When CuGaS2 (space group P4/mmm) (-2.4% uniaxial strain along [001], other dimensions held) is calculated with LDA (VWN), the D(E) averaged from about 0.2 eV below to about 0.2 eV above EF is 0.358 states/eV per atom and the Fermi-surface average of vF is 7.239 10⁵ m/s.
When Pb3ZrNb2O9 (space group Cmmm) (on the lattice of Pb3ZrTi2O9) is calculated with DFT (r2SCAN), the D(E) averaged from about 0.4 eV below to about 0.4 eV above EF is 0.295 states/eV per atom.